DFT results

We ran r2SCAN meta-GGA on an O atom (bonded to 1 In, 1 Ga and 1 Zn at 1.87 to 2.10 Å) in a-InGaZnO (In:Ga:Zn = 1:1:4) (undefected host, quenched structure no. 1) (remark: such values missed their lab check; a learned potential made the glass) and found that its ¹⁷O quadrupole coupling C_Q (eQV_zz/h) is 5.41 MHz and its asymmetry parameter η of the electric field gradient tensor is 0.03.